Calculated properties

trigonal PbYInCl6 [P-31c, no. 163] was studied in HSE, where its theoretical minimum direct energy gap equals 4.32 eV, its theoretical E_g (with SOC) equals 3.58 eV and its theoretical smallest same-k valence-to-conduction gap with SOC equals 3.64 eV. Within HSE, monoclinic C8H4CaO4 [P2_1/c, no. 14] is found to have a theoretical minimum direct energy gap of 5.19 eV and a theoretical E_g (with SOC) of 5.16 eV.